[HSE06 hybrid DFT] 3C-SiC, Rh(Si) defect, 3C polytype, charge 0, spin 1/2, about C3v symmetry, nucleus: C with 4 Si at 1.88 to 1.89 Å, 4.76 Å from the atom with the most spin, mean of 3 alike: isotropic ¹³C hyperfine coupling a = 12.5 MHz, axial ¹³C hyperfine coupling b (A∥ = a + 2b) = 1.63 MHz, net spin on the atom (in its Voronoi cell) = 0.015 electrons, net s spin on the atom (in its PAW sphere) = 0.002 electrons, net p spin on the atom (in its PAW sphere) = 0.008 electrons
[DD-PBE0 on HSE06 geometries] diamond (C), Y(C) defect, charge 0, spin 1/2, about Cs symmetry, nucleus: C with 4 C at 1.50 to 1.59 Å and 1 Y at 2.39 Å, 1.5 Å from the atom with the most spin, mean of 2 alike: isotropic ¹³C hyperfine coupling a = -11.8 MHz, axial ¹³C hyperfine coupling b (A∥ = a + 2b) = 1.14 MHz, net spin on the atom (in its Voronoi cell) = 0.000 electrons